Simulation summary

[GGA-PBEsol] RbKZn2P2 [P-3m1], (11-20) surface, 6.1 Å film: surface energy = 0.57 J/m2
[GGA-PBEsol] monoclinic AlGaSSe2 [Cc] (remark: doubtful: it relaxed to a cell whose proportions differ from the given one's by over 8%): formation energy = -0.73 eV/atom
[PET-OMat-S (machine-learned potential)] cubic NNi6Zn2 [Fm-3m]: lowest optical phonon at the zone centre (negative if imaginary) = 109.2 cm⁻¹
[N12] CsRb3Cu2As2 [Pm], neutral Rb vacancy (next to 4 As, 2 Cs, 4 Cu and 5 Rb), 32-atom cell (remark: doubtful: the moment doesn't fit the electron count, so bands are partly filled on this k-mesh): net spin moment of the cell = 0.893 μB, largest spin moment on one atom = 0.055 μB
[r²SCAN] tetragonal CuInMgTi [P4mm], (1 1 0) facet, 10.7 Å thick: work function = 4.06 eV
[rVV10] monoclinic ordered Hf0.5Zr0.5STe [Cm], two-dimensional structure, number of layers: 1: density of states within about 0.2 eV of the Fermi level = 0.157 states/eV per atom
[MACE-MPA-0 (machine-learned potential)] In3Au2Sb3P2 [C2/m]: formation energy = 0.02 eV/atom
[HSE] hexagonal Ba3NSn [P63/mmc], (11-20) facet, 11.3 Å thick: work function = 2.16 eV